formula; symmetry; theory; mean Au–neighbor distance (12 nearest neighbors) [Å]; mean Ag–neighbor distance (12 nearest neighbors) [Å]
Ag₂AuCu₂; Cm; r²SCAN; 2.785; 2.788
Ag3AuAl; Cm; PBEsol; 2.877; 2.890